Simulation summary

compound; space group; case; theory; density of states within about 0.2 eV of the Fermi level [states/eV per atom]
dicopper antimonide (Cu2Sb); P4/nmm; biaxially strained by -0.75% in the (001) plane; PBE+rVV10L; 0.316